DFT results

When trigonal AgSbTeO6 (P-31c) is calculated with DFT-r2SCAN, the nearest neighbours (Te–O) is 1.95 Å, the nearest neighbours (Sb–O) is 2.00 Å and the nearest neighbours (Ag–O) is 2.49 Å.
When praseodymium orthoferrite (PrFeO3) is calculated with r2SCAN+U, the nearest neighbours (Fe–O) is 2.01 Å and the nearest neighbours (Pr–O) is 2.39 Å.
When Sr3Sc(BO3)3 (R-3) is calculated with DFT-r2SCAN, the nearest neighbours (B–O) is 1.36 Å, the nearest neighbours (Sc–O) is 2.08 Å and the nearest neighbours (Sr–O) is 2.51 Å.
We ran DFT-r2SCAN on AgCO2 (P21/c) and found that its nearest neighbours (C–O) is 1.25 Å and its nearest neighbours (Ag–O) is 2.25 Å.
We ran DFT-r2SCAN on tetragonal Ba3PtO4 (I4/mmm) and found that its nearest neighbours (Pt–O) is 2.04 Å and its nearest neighbours (Ba–O) is 2.48 Å.
We ran r2SCAN+U on CrNbO4 (C2/m) and found that its nearest neighbours (Nb–O) is 1.79 Å and its nearest neighbours (Cr–O) is 1.93 Å.
We ran DFT-r2SCAN on monoclinic Ag2RuF6 (C2/m) and found that its nearest neighbours (Ru–F) is 1.89 Å and its nearest neighbours (Ag–F) is 2.33 Å.
When KScO2 (R-3m) is calculated with DFT-r2SCAN, the nearest neighbours (Sc–O) is 2.15 Å and the nearest neighbours (K–O) is 2.70 Å.
When rhombohedral As2TeSe2 (R3m) is calculated with r2SCAN+rVV10, the nearest neighbours (As–Se) is 2.64 Å and the nearest neighbours (As–Te) is 2.78 Å.
When Rb2PbTh2Te6 (C2/m) is calculated with r2SCAN+rVV10, the nearest neighbours (Th–Te) is 3.13 Å, the nearest neighbours (Pb–Te) is 3.26 Å and the nearest neighbours (Rb–Te) is 3.64 Å.
When triclinic Na2HPO4·H2O (P-1) is calculated with DFT-r2SCAN, the nearest neighbours (H–O) is 0.98 Å, the nearest neighbours (P–O) is 1.52 Å and the nearest neighbours (Na–O) is 2.31 Å.
We ran DFT-r2SCAN on Ba2Ho(BO3)2Cl (P21/m) and found that its nearest neighbours (B–O) is 1.35 Å, its nearest neighbours (Ho–O) is 2.24 Å, its nearest neighbours (Ba–O) is 2.63 Å and its nearest neighbours (Ba–Cl) is 3.17 Å.
We ran DFT-r2SCAN on hexagonal La2O2Se (P6_3/mmc) and found that its nearest neighbours (La–O) is 2.42 Å and its nearest neighbours (La–Se) is 3.16 Å.
We ran DFT-r2SCAN on hexagonal Sc5Ge3 (P6_3/mcm) and found that its nearest neighbours (Sc–Ge) is 2.72 Å.
When alpha′-AlH3 is calculated with DFT-r2SCAN, the nearest neighbours (Al–H) is 1.71 Å.
We ran r2SCAN+U on MgV5O10 (P1) and found that its nearest neighbours (V–O) is 1.71 Å and its nearest neighbours (Mg–O) is 1.97 Å.